PET-OMat-S (machine-learned potential) predicts that post-perovskite MgSiO3 (uniaxial [010] strain of +2%, laterally clamped) has an E_strain of 4.055 meV per atom and a uniaxial tensile stress (negative in compression) of 7.570 GPa.
GGA-PBEsol gives cubic Y-Ti-Al compound YTiAl4 in F-43m a bulk modulus B of 98 GPa.
HSE gives cubic Nb-Al-Co compound NbAlCo4 in F-43m (remark: doubtful) a lowest zone-centre optic mode frequency (negative when imaginary) of 116.5 cm^-1.
CAM-B3LYP predicts that cubic BeZn3Te4 (beryllium zinc telluride) in P-43m (under biaxial strain of -3% in the (001) plane) has a calculated smallest direct gap of 5.059 eV.
r²SCAN gives rhombohedral MgBiO3 (magnesium bismuth oxide) in R3 a ΔH_f of -1.78 eV atom⁻¹.
HSE predicts that orthorhombic RaMg2SeS2 in Immm has an ω_max(Γ) of the simulation cell of 316.7 cm^-1 and a mixing enthalpy with respect to Immm RaMg2S3 and Immm RaMg2Se3 of -3.756 meV per atom.
r²SCAN gives Nb7Ta in I4/mmm an average volume per atom of 18.0 Å3/atom.
GGA-PBEsol gives Ti3Au in P4/mmm (remark: without LO-TO splitting) a top zone-centre optical mode of 283 cm^-1.
LDA gives rhombohedral Ta-Mo-Ni compound Ta2Mo3Ni in R-3m a mean density of states in a window of roughly ±0.2 eV centred on E_F of 1.216 states/eV per atom.
SevenNet-l3i5+D3(BJ) (machine-learned potential) predicts that LaFBrI in R3m has a lowest zone-centre optic mode frequency (negative when imaginary) of 67.16 cm^-1.
PET-OMAD-S (machine-learned potential) predicts that triclinic V-Ta-Nb compound VTa2Nb2 in P-1 has an average volume per atom of 16.7 Å3/atom.
r2SCAN+rVV10 predicts that hexagonal MoVTe4 (molybdenum vanadium telluride) in P-6m2 (uniaxial [1-100] strain of -4.5%, laterally clamped) has a lowest zone-centre optic mode frequency (negative when imaginary) of 24.20 cm^-1.